DFT results

Crystal  Space group  System  Functional  Remark  Result
a-SiO2 (normal density, bond-switching model)  -  one CH4 molecule, energetically preferred site in one glass model, centered 3.07 Å from the nearest atom of the unperturbed network, closest approach H–O at 2.56 Å  PBE0-D3(BJ) on r²SCAN+rVV10 geometries  not checked against measurements; the glass is a bond-switching model  solution energy (relative to the free gas, negative if bound) -0.29 eV
Al3Sc  Pm-3m  Hf on Sc's site  PBEsol on r²SCAN geometries  not checked against measurements  solution energy of Hf relative to bulk Hf and bulk Sc 0.25 eV
TiAlN2  I41/amd  Pt_i center, ordered phase of the alloy  optB86b-vdW on r²SCAN geometries  not checked against measurements  impurity formation energy of Pt with μ_Pt = E_bulk(Pt) 9.26 eV
Ta2N  P-31m  Ti_Ta center  r2SCAN  not checked against measurements  solution energy of Ti relative to bulk Ti and bulk Ta -0.93 eV
TiN  Fm-3m  Ni_N center  RPBE on r²SCAN geometries  not checked against measurements  Ni impurity formation energy, referenced to bulk Ni and N2 4.65 eV
TiSi2  Fddd  Pd on Ti's site, rich limits set by the pure elements or spontaneous vacancies, ignoring other compounds  PBEsol on r²SCAN geometries  not checked against measurements  defect formation energy of dissolved Pd, Ti-rich chemical potentials, bulk Pd reference 1.50 eV; defect formation energy of dissolved Pd, Si-rich chemical potentials, bulk Pd reference -0.51 eV
Si32C16O48H32 supercell representing OSG (SiCOH) with one CH2 bridge per three oxygen bridges  -  one HCl molecule, energetically preferred site in one glass model, centered 2.61 Å from the nearest atom of the unperturbed network, closest approach H–O at 2.00 Å  PBE0-D3(BJ) on r²SCAN+rVV10 geometries  not checked against measurements; the glass is a bond-switching model  solution energy (relative to the free gas, negative if bound) -0.47 eV
additional rhodium atom in the amorphous HfO2 matrix  -  net charge +1, Fermi energy at midgap, cell average over ground-state sites  HSE06 on r²SCAN geometries  not checked against measurements; a learned potential made the glass; the glass settled further in some cells  solution energy relative to a free Rh atom -3.23 eV
amorphous hydrogenated silicon with 10 at.% hydrogen content (simulated as H12Si108)  -  one Ne atom, energetically preferred site in one glass model, centered 2.6 Å from the nearest atom of the unperturbed network, closest approach Ne–H at 2.62 Å  PBE0-D3(BJ) on r²SCAN+rVV10 geometries  not checked against measurements; a learned potential made the glass  solution energy (relative to the free gas, negative if bound) -0.08 eV
porous carbon-doped oxide (SiCOH) with a methyl-to-silicon ratio of 2:3 (Si27C18O45H54 supercell)  -  one N2 molecule, energetically preferred site in one glass model, centered 2.84 Å from the nearest atom of the unperturbed network, closest approach N–H at 2.73 Å  rev-vdW-DF2 on r²SCAN+rVV10 geometries  not checked against measurements; the glass is a bond-switching model  solution energy (relative to the free gas, negative if bound) -0.21 eV
an extra Ag atom in amorphous Na2Si2O5  -  charge 0, mean over cells' lowest sites  r²SCAN+rVV10 on r²SCAN geometries  not checked against measurements; a learned potential made the glass  E_sol vs. bulk Ag 2.40 eV; solution energy relative to a free Ag atom -0.77 eV
W2C  P-31m  bound H–vacancy pair, with the vacancy on the W site,, 3 W and 1 C around the H atom, energy to form the vacancy counted, H2 gas as the H source, removed W placed in a pure W reservoir  RPBE on rescaled r²SCAN geometries  not checked against measurements  solution energy E_sol excluding zero-point energy 1.47 eV; solution energy with zero-point vibrational energy (ZPVE) evaluated at the r2SCAN level 1.53 eV
amorphous Si36N22C28H54 (SiCN:H, [H] = 39 at.%)  -  one CO2 molecule, energetically preferred site in one glass model, centered 2.84 Å from the nearest atom of the unperturbed network, closest approach O–H at 2.66 Å  r²SCAN+rVV10  not checked against measurements; the glass is a bond-switching model; for the intact gas, which may also react with the glass  solution energy (relative to the free gas, negative if bound) -0.43 eV; change in zero-point energy on dissolution 0.01 eV
NiSi  Pnma  interstitial N, most stable site, N next to 2 Si and 3 Ni, N taken from NH3 with release of H2  RPBE on rescaled r²SCAN geometries  not checked against measurements  solution energy E_sol excluding zero-point energy 3.05 eV; solution energy with zero-point vibrational energy (ZPVE) evaluated at the r2SCAN level 2.66 eV
TaN  P-62m  interstitial O, most stable site, O next to 4 Ta and 6 N, O taken from O2 gas  PBEsol on rescaled r²SCAN geometries  not checked against measurements  solution energy E_sol excluding zero-point energy -2.20 eV; solution energy with zero-point vibrational energy (ZPVE) evaluated at the r2SCAN level -2.13 eV
hydrogenated a-C containing 36 atom % H (C96H54 supercell)  -  one Ar atom, energetically preferred site in one glass model, centered 2.88 Å from the nearest atom of the unperturbed network, closest approach Ar–H at 2.89 Å  PBE0-D3(BJ) on r²SCAN+rVV10 geometries  not checked against measurements; the glass is a bond-switching model  solution energy (relative to the free gas, negative if bound) -0.27 eV